Calculated properties

When Zn3MnS4 [#156] is calculated with r2SCAN meta-GGA, the nearest-neighbour bond length d(Zn–S) is 2.34 Å and the nearest-neighbour bond length d(Mn–S) is 2.38 Å.
We ran r2SCAN meta-GGA on ordered CuGa0.5Al0.5Se2 [#121] and found that its nearest-neighbour bond length d(Cu–Se) is 2.40 Å, its nearest-neighbour bond length d(Al–Se) is 2.42 Å and its nearest-neighbour bond length d(Ga–Se) is 2.44 Å.
We ran r2SCAN meta-GGA on sodalite-type Li4Be3(AsO4)3Cl and found that its nearest-neighbour bond length d(Be–O) is 1.63 Å, its nearest-neighbour bond length d(As–O) is 1.69 Å, its nearest-neighbour bond length d(Li–O) is 1.96 Å and its nearest-neighbour bond length d(Li–Cl) is 2.44 Å.
When Li3BS3 [#62] is calculated with r2SCAN meta-GGA, the nearest-neighbour bond length d(B–S) is 1.83 Å and the nearest-neighbour bond length d(Li–S) is 2.45 Å.
We ran r2SCAN meta-GGA on Ta2Ni3S8 [#55] and found that its nearest-neighbour bond length d(Ni–S) is 2.20 Å and its nearest-neighbour bond length d(Ta–S) is 2.41 Å.
We ran r2SCAN meta-GGA on YScGe2O7 [#5] and found that its nearest-neighbour bond length d(Ge–O) is 1.74 Å, its nearest-neighbour bond length d(Sc–O) is 2.09 Å and its nearest-neighbour bond length d(Y–O) is 2.22 Å.
We ran r2SCAN meta-GGA on Zr2InC MAX phase and found that its nearest-neighbour bond length d(Zr–C) is 2.30 Å and its nearest-neighbour bond length d(Zr–In) is 3.18 Å.
We ran r2SCAN+rVV10 on SrCaP2 [P-62m] and found that its distance between nearest phosphorus atoms is 2.26 Å, its nearest-neighbour bond length d(Ca–P) is 2.93 Å and its nearest-neighbour bond length d(Sr–P) is 3.04 Å.